Simulation summary

r2SCAN predicts that MoIr2 [Pmmn, No. 59] has a magnetization M of 0.00 μ_B/atom.
r2SCAN+rVV10 gives AgCuHgZnBr6 [P2221, No. 17] a magnetization M of 0.00 μ_B/atom.
HSE06+D3 predicts that MgZnP2S6 [P-31c] has a magnetization M of 0.00 μ_B/atom.
r2SCAN+rVV10 gives Hg2AuAlTe4 [I-42m] a magnetization M of 0.00 μ_B/atom.
optB86b-vdW gives Nb3WTe7Se [R3m, No. 160] a magnetization M of 0.00 μ_B/atom.
r2SCAN gives LiMnCoSb [F-43m, No. 216] a magnetization M of 1.00 μ_B/atom.
r2SCAN predicts that CoPdCu2 [P-6m2] has a magnetization M of 0.48 μ_B/atom.
r2SCAN gives NaCl-type mercury(II) selenide a magnetization M of 0.00 μ_B/atom.
r2SCAN gives YTaB4 [P6/mmm, No. 191] a magnetization M of 0.00 μ_B/atom.
r2SCAN gives Al4GeAs3 [P-43m, No. 215] a magnetization M of 0.00 μ_B/atom.
r2SCAN+rVV10 predicts that BaAl2Sb4 [C2/m, No. 12] has a magnetization M of 0.00 μ_B/atom.
r2SCAN+rVV10 predicts that In4Te2S [P2/m, No. 10] has a magnetization M of 0.00 μ_B/atom.